formula & space group & theory & average volume per atom [A^3/atom] \\
\hline
ordered Sc$_{0.5}$Al$_{0.5}$N & No. 123 & r²SCAN & 10.0 \\